Calculated properties

AgIn2S3I (Cm), start: r²SCAN by G0W0@r²SCAN => lowest direct Eg^QP (G0W0 from r2SCAN) 1.94 eV, minimum direct gap minus fundamental gap from G0W0 on top of r2SCAN 0.00 eV